Relaxed structures from a DFT study of the step O-Hf(C5H5)2Cl* + H2O → O-Hf(C5H5)2(OH)* + HCl (earlier: HfCp2Cl2 binds at O-H and loses Cl as HCl) on α-cristobalite SiO2(101) with 4.9 single silanols per nm²

They can include metastable forms, forms that only their symmetry keeps from distorting, and reference structures, such as a clean host or a free molecule. Many lattices were held, and may come from another functional. Learned potentials proposed many of the starting structures, and made any amorphous part.

A slab (10 C, 26 H, 1 Hf, 65 O and 32 Si atoms), relaxed in r2SCAN+rVV10 with the first 40 atoms held:
134
Lattice="12.8567 0 0 -2.0524 12.6918 0 0 0 23" pbc="T T F"
H 7.08 2.814 4.75
H 3.353 5.987 4.75
H -0.375 9.16 4.75
H 8.755 12.333 4.75
H 1.73 0.184 5.224
H 10.859 3.357 5.224
H 7.132 6.53 5.224
H 3.405 9.703 5.224
O 5.86 1.102 6.082
Si 6.589 2.542 6.105
O 2.133 4.275 6.082
Si 2.862 5.715 6.105
O 11.262 7.448 6.082
Si -0.866 8.888 6.105
O 7.535 10.621 6.082
Si 8.264 12.061 6.105
O 9.266 0.518 6.524
O 5.539 3.691 6.524
O 1.812 6.864 6.524
O 10.942 10.037 6.524
Si 2.254 0.294 6.593
O 0 2.816 6.648
Si 11.383 3.467 6.593
O 9.129 5.989 6.648
Si 7.656 6.64 6.593
O 5.402 9.162 6.648
Si 3.929 9.813 6.593
O 1.675 12.335 6.648
O 2.383 1.84 7.04
O 11.512 5.013 7.04
O 7.785 8.186 7.04
O 4.058 11.358 7.04
Si 5.232 0.017 7.095
Si 1.505 3.19 7.095
Si 10.634 6.363 7.095
Si 6.907 9.536 7.095
O 7.806 2.577 7.164
O 4.078 5.75 7.164
O 0.351 8.923 7.164
O 9.48 12.096 7.164
Si 9.104 1.721 7.592
O 10.411 2.672 7.617
Si 5.379 4.892 7.597
O 6.679 5.852 7.616
Si 1.649 8.064 7.604
O 2.955 9.018 7.618
Si 10.774 11.239 7.593
O -0.772 12.187 7.62
O 5.24 0.604 8.604
O 1.583 3.82 8.579
O 10.676 7.02 8.569
O 6.943 10.169 8.584
O 8.889 1.133 9.078
O 5.212 4.285 9.082
O 1.457 7.475 9.098
O 10.501 10.672 9.077
O 0.256 2.097 10.016
O 9.33 5.294 9.982
Si 10.077 6.726 10.035
Si 4.689 0.379 10.109
Si 1.002 3.533 10.053
O 5.573 8.507 10.06
Si 6.372 9.914 10.069
O 1.903 11.637 10.203
O -0.069 4.693 10.403
O 9.038 7.892 10.442
O 3.675 1.571 10.493
O -0.25 10.136 10.523
O 5.366 11.108 10.48
O 10.984 0.645 10.618
Si 9.521 1.322 10.553
Si 5.777 4.481 10.586
Si 2 7.631 10.615
Si -1.714 10.802 10.55
O 7.253 3.847 10.757
O 3.483 7 10.76
O 9.672 2.878 10.949
O 5.902 6.051 10.952
O -1.57 12.346 11.031
Si 12.492 1.031 11.054
Si 8.787 4.226 11.078
O 11.275 6.734 11.122
Si 5.017 7.392 11.083
O 2.102 9.174 11.073
Si 1.198 10.524 11.149
O 5.926 0.462 11.158
O 2.165 3.582 11.169
O 7.57 9.915 11.156
Si -0.293 5.844 11.515
Si 5.186 12.309 11.549
O 8.546 0.563 11.592
Si 3.488 2.742 11.607
O 4.767 3.74 11.591
O 1.002 6.816 11.602
Si 8.886 9.057 11.561
O 10.178 10.028 11.594
O 12.545 1.753 12.515
O 8.905 4.857 12.572
O 5.219 8.037 12.57
O 1.026 11.018 12.651
H 9.8 4.981 12.916
O -0.646 5.165 12.954
O 3.247 2.196 13.093
H -0.294 4.279 13.099
O 8.755 8.457 13.059
O 4.919 11.745 13.058
H 8.148 7.72 13.174
H 12.538 1.201 13.303
H 4.788 7.608 13.314
H 3.543 9.606 13.338
H 5.558 11.105 13.385
H -1.669 11.583 13.42
H 3.799 1.5 13.528
H 1.335 8.178 13.866
H 5.345 0.001 14.121
H 1.654 1.169 14.146
C 3.039 9.556 14.291
O 4.446 0.178 14.434
C -1.23 11.798 14.383
C 1.861 8.815 14.566
Hf 1.223 11.249 14.604
C 1.476 0.301 14.765
C -1.127 10.876 15.449
H -1.526 9.87 15.451
C 3.38 10.28 15.453
H 4.206 10.968 15.56
C 1.478 9.086 15.896
C 1.967 0.121 16.084
H 0.617 8.676 16.403
C 2.406 10.007 16.443
C -0.43 11.513 16.508
H 2.541 0.847 16.643
H 2.386 10.417 17.444
H -0.193 11.073 17.466

A slab (10 C, 26 H, 1 Hf, 65 O and 32 Si atoms), relaxed in rev-vdW-DF2 with the first 40 atoms held:
134
Lattice="12.8567 0 0 -2.0524 12.6918 0 0 0 23" pbc="T T F"
H 7.08 2.814 4.75
H 3.353 5.987 4.75
H -0.375 9.16 4.75
H 8.755 12.333 4.75
H 1.73 0.184 5.224
H 10.859 3.357 5.224
H 7.132 6.53 5.224
H 3.405 9.703 5.224
O 5.86 1.102 6.082
Si 6.589 2.542 6.105
O 2.133 4.275 6.082
Si 2.862 5.715 6.105
O 11.262 7.448 6.082
Si -0.866 8.888 6.105
O 7.535 10.621 6.082
Si 8.264 12.061 6.105
O 9.266 0.518 6.524
O 5.539 3.691 6.524
O 1.812 6.864 6.524
O 10.942 10.037 6.524
Si 2.254 0.294 6.593
O 0 2.816 6.648
Si 11.383 3.467 6.593
O 9.129 5.989 6.648
Si 7.656 6.64 6.593
O 5.402 9.162 6.648
Si 3.929 9.813 6.593
O 1.675 12.335 6.648
O 2.383 1.84 7.04
O 11.512 5.013 7.04
O 7.785 8.186 7.04
O 4.058 11.358 7.04
Si 5.232 0.017 7.095
Si 1.505 3.19 7.095
Si 10.634 6.363 7.095
Si 6.907 9.536 7.095
O 7.806 2.577 7.164
O 4.078 5.75 7.164
O 0.351 8.923 7.164
O 9.48 12.096 7.164
Si 9.105 1.716 7.612
O 10.42 2.672 7.649
Si 5.38 4.886 7.619
O 6.687 5.853 7.647
Si 1.65 8.059 7.626
O 2.964 9.02 7.65
Si 10.775 11.235 7.614
O -0.762 12.187 7.651
O 5.242 0.612 8.618
O 1.592 3.832 8.59
O 10.672 7.03 8.582
O 6.939 10.179 8.596
O 8.871 1.111 9.101
O 5.199 4.257 9.106
O 1.45 7.453 9.127
O 10.491 10.658 9.107
O 0.253 2.091 10.027
O 9.317 5.295 10.013
Si 4.677 0.388 10.13
Si 0.995 3.543 10.07
Si 10.062 6.742 10.058
O 5.563 8.507 10.093
Si 6.355 9.932 10.09
O 1.901 11.63 10.231
O -0.098 4.704 10.408
O 3.641 1.581 10.506
O 9.006 7.914 10.459
O 5.328 11.128 10.491
O 10.994 0.589 10.627
Si 9.534 1.302 10.577
Si 5.79 4.452 10.615
O -0.239 10.089 10.551
Si -1.703 10.786 10.586
Si 2.011 7.607 10.653
O 7.264 3.783 10.78
O 3.496 6.944 10.795
O 9.725 2.868 10.964
O 5.954 6.035 10.966
Si 12.5 1.018 11.08
Si 8.799 4.204 11.116
Si 5.035 7.366 11.121
O 2.147 9.16 11.112
O -1.527 12.339 11.072
O 5.907 0.496 11.206
O 2.147 3.609 11.216
O 11.263 6.771 11.161
O 7.551 9.96 11.197
Si 1.21 10.503 11.192
O 8.555 0.565 11.647
O 4.769 3.737 11.649
Si -0.313 5.845 11.551
Si 8.863 9.073 11.603
Si 5.171 12.324 11.59
Si 3.471 2.743 11.653
O 1.003 6.807 11.664
O 10.182 10.027 11.654
O 12.521 1.761 12.548
O 8.901 4.814 12.631
O 5.247 7.992 12.631
O 1.025 10.99 12.708
H 9.803 4.962 12.976
O -0.692 5.142 12.989
O 3.217 2.179 13.143
H -0.352 4.235 13.114
O 8.71 8.47 13.114
O 4.902 11.752 13.113
H 12.508 1.203 13.345
H 7.972 7.851 13.25
H 4.806 7.538 13.368
H 3.569 9.586 13.441
H 5.626 11.222 13.489
H -1.71 11.502 13.474
H 3.779 1.481 13.589
H 1.34 8.131 13.903
H 1.613 1.118 14.181
H 3.278 12.675 14.209
C 3.034 9.525 14.385
C -1.267 11.733 14.44
O 4.419 0.157 14.519
C 1.848 8.772 14.625
Hf 1.195 11.211 14.675
C 1.432 0.249 14.813
H -1.562 9.807 15.533
C -1.163 10.821 15.522
C 3.341 10.242 15.567
H 4.171 10.933 15.705
C 1.429 9.029 15.953
C 1.92 0.088 16.142
H 0.554 8.602 16.439
C 2.342 9.954 16.535
C -0.471 11.477 16.58
H 2.49 0.829 16.7
H 2.298 10.353 17.547
H -0.237 11.047 17.553

A slab (10 C, 26 H, 1 Hf, 65 O and 32 Si atoms), relaxed in PBEsol with the first 40 atoms held:
134
Lattice="12.8567 0 0 -2.0524 12.6918 0 0 0 23" pbc="T T F"
H 7.08 2.814 4.75
H 3.353 5.987 4.75
H -0.375 9.16 4.75
H 8.755 12.333 4.75
H 1.73 0.184 5.224
H 10.859 3.357 5.224
H 7.132 6.53 5.224
H 3.405 9.703 5.224
O 5.86 1.102 6.082
Si 6.589 2.542 6.105
O 2.133 4.275 6.082
Si 2.862 5.715 6.105
O 11.262 7.448 6.082
Si -0.866 8.888 6.105
O 7.535 10.621 6.082
Si 8.264 12.061 6.105
O 9.266 0.518 6.524
O 5.539 3.691 6.524
O 1.812 6.864 6.524
O 10.942 10.037 6.524
Si 2.254 0.294 6.593
O 0 2.816 6.648
Si 11.383 3.467 6.593
O 9.129 5.989 6.648
Si 7.656 6.64 6.593
O 5.402 9.162 6.648
Si 3.929 9.813 6.593
O 1.675 12.335 6.648
O 2.383 1.84 7.04
O 11.512 5.013 7.04
O 7.785 8.186 7.04
O 4.058 11.358 7.04
Si 5.232 0.017 7.095
Si 1.505 3.19 7.095
Si 10.634 6.363 7.095
Si 6.907 9.536 7.095
O 7.806 2.577 7.164
O 4.078 5.75 7.164
O 0.351 8.923 7.164
O 9.48 12.096 7.164
Si 9.106 1.72 7.61
O 10.42 2.67 7.638
Si 5.384 4.893 7.615
O 6.687 5.856 7.634
Si 1.648 8.061 7.62
O 2.96 9.017 7.638
Si 10.778 11.238 7.612
O -0.763 12.188 7.64
O 5.214 0.57 8.628
O 1.592 3.81 8.594
O 10.707 7.03 8.569
O 6.944 10.154 8.604
O 8.867 1.164 9.115
O 5.237 4.317 9.126
O 1.419 7.475 9.121
O 10.51 10.696 9.118
O 9.316 5.282 9.941
O 0.26 2.07 10.038
Si 10.07 6.721 10.019
Si 0.999 3.518 10.072
O 5.469 8.541 10.065
Si 6.343 9.912 10.09
Si 4.677 0.388 10.152
O 1.884 11.652 10.347
O -0.1 4.674 10.395
O 9.013 7.891 10.387
O 3.669 1.608 10.502
O 5.366 11.145 10.49
Si 9.497 1.351 10.604
O -0.279 10.145 10.644
Si 11.105 10.81 10.625
O 10.961 0.661 10.653
Si 5.768 4.534 10.652
Si 1.958 7.612 10.652
O 3.442 6.961 10.767
O 7.25 3.912 10.886
O 9.665 2.907 11.032
O 5.889 6.108 11.048
Si 12.464 1.052 11.119
Si 8.805 4.282 11.126
O 11.244 6.736 11.142
Si 4.953 7.43 11.127
O 2.082 9.153 11.131
O 5.935 0.523 11.182
O 2.141 3.593 11.22
O 7.517 9.871 11.215
O -1.612 12.348 11.16
Si 1.182 10.509 11.276
Si -0.334 5.812 11.529
O 4.746 3.784 11.649
Si 8.843 8.993 11.574
O 10.112 10.013 11.639
Si 5.173 12.326 11.586
O 8.533 0.59 11.664
Si 3.481 2.756 11.653
O 0.965 6.784 11.652
O 12.482 1.826 12.567
O 9.046 5.013 12.579
O 5.081 8.124 12.608
O 1.041 10.925 12.815
H 9.987 5.006 12.873
O -0.754 5.088 12.945
H -0.454 4.159 13.029
H 8.69 7.286 12.994
O 8.681 8.263 13.021
O 3.26 2.185 13.138
O 4.867 11.733 13.087
H 5.314 10.898 13.306
H -0.182 1.293 13.363
H 5.192 7.525 13.364
H 3.828 1.468 13.58
H 3.484 9.424 13.649
H -1.701 11.371 13.581
H 1.657 1.075 13.874
H 3.29 12.69 14.101
O 4.448 0.234 14.428
H 1.24 8.174 14.423
C -1.236 11.757 14.489
C 1.454 0.324 14.644
C 2.99 9.56 14.612
Hf 1.217 11.321 14.743
C 1.798 8.9 15.018
H 4.234 11.112 15.641
C 3.377 10.437 15.65
C -1.097 11.044 15.703
H -1.482 10.042 15.897
C 1.97 0.391 15.967
C 1.46 9.365 16.31
H 2.548 1.221 16.377
C -0.39 11.87 16.621
C 2.425 10.332 16.698
H 0.6 9.047 16.9
H 2.442 10.886 17.638
H -0.125 11.607 17.645
